Simulation summary

Calculations on the initial uptake of tricarbonyl(trimethylenemethane)ruthenium after the inhibitor 3-hexyne (100 Pa; a full layer wherever it stays) on bare Ru(0001) versus β-Si3N4(0001) with 6.0 OH and 6.0 NH per nm² (precursor at 10 Pa) with transition-state theory on r²SCAN+rVV10 (no better than guessing on published processes) (remark: this method missed its lab check on sticking probabilities; first steps on ideal surfaces, not a film's selectivity; the limits are for a further step that takes 1 s or no time; the slab has a lower form; this approach missed its lab check on selectivity; uptake on Ru(0001) is rough; uptake on hydroxylated Si3N4 may be too low) yield a lower-bound estimate of the decadic logarithm of the uptake-rate ratio of Ru(0001) to hydroxylated Si3N4 at 350 °C of -5.1 and an upper bound of log10 of the Ru(0001)-to-hydroxylated-Si3N4 uptake-rate ratio at 350 °C of -2.7.